Simulation summary

## amorphous SiO2 surface bearing 4.1 OH groups per nm², tricarbonyl(trimethylenemethane)ruthenium adsorbed on a full inhibitor layer of acetic acid (bound by AcOH + OH* → C2H3O2* + H2O; 3.4 per nm²), less one molecule per cell,, surface cell area 1.45 nm²
optB88-vdW//r2SCAN+rVV10 results
remark: not checked against measurements; one patch of a glass that a learned potential made; the slab has a lower form
molecular adsorption energy (negative if bound): -0.79 eV

## bare Ru(0001), RuO4 adsorbed on a full inhibitor layer of bis(dimethylamino)dimethylsilane (bound by SiMe2(NMe2)2 → SiC6H17N2* + ½ H2; 1.9 per nm²), 1.57 nm² cell
rev-vdW-DF2//r2SCAN+rVV10 results
remark: not checked against measurements; the adsorbed precursor is ionized, so this holds only at about one per cell
molecular adsorption energy (negative if bound): -1.30 eV